First-principles data

[PET-MAD-S 1.6+D3(BJ) (machine-learned potential)] Sb4SSe2Te3 [No. 8]: ΔEf = -0.23 eV atom⁻¹
[DFT-LDA] manganese phosphorus triselenide [No. 148], sheet, 1 layer (remark: not the ground state; doubtful: it includes the strain energy of another functional's geometry): ΔEf = -0.05 eV atom⁻¹